{"compound": "CaF2", "space_group": "Fm-3m", "system": "Ga on Ca's site", "method": "r2SCAN", "Bader charge of the Ga atom (defect charge -3) [e]": -0.45}
{"compound": "wurtzite AlN:O with 6.25% anion-site substitution and 2.08% of cation sites vacant for charge compensation", "system": "(0001) film at +3% biaxial strain, Al47N45O3 cell, uniform polarization reversal through the layered hexagonal structure", "method": "r2SCAN", "remark": "not checked against measurements", "switching barrier [meV per formula unit]": 202.6, "energy of the reversed state relative to the start, with the dopants left in place [meV per formula unit]": 0.0}
{"compound": "Si0.5Ge0.5(100)-(2×1):Cl (one Cl per dimer atom)", "system": "etch step (*Ge)GeCl3 + Cl2(g) → *GeCl + GeCl4(g) (Cl2 breaking the last Ge-Ge back bond; once the site has reacted with 2 Cl2), 1.22 nm² cell, at the germanium atom that initially has bonds of 2.17, 2.17 and 2.19 Å to chlorine and 2.57 Å to germanium and loses the 2.57 Å bond", "method": "HSE06-D3(BJ)//r2SCAN+rVV10", "remark": "not checked against measurements; includes the strain of a crowded layer; may include the relief of strain in an etched pit; one random arrangement of the alloy", "reaction energy (from the separated reactants to the separated products) [eV]": -2.87}
{"compound": "amorphous In-Ga oxide (In:Ga = 1:5)", "system": "O atom (bonded to 1 In and 2 Ga; 2.92 Å from the defect) at an O vacancy holding one H (charge +1; as H on metal; the missing O was bonded to 3 Ga; nearest metals Ga at 1.8 Å, Ga at 2.0 Å, Ga at 2.1 Å, Ga at 3.1 Å and Ga at 3.6 Å)", "method": "LAK on r2SCAN geometries", "remark": "such values missed their lab check; a learned potential made the glass", "quadrupole coupling C_Q of ¹⁷O [MHz]": 4.72}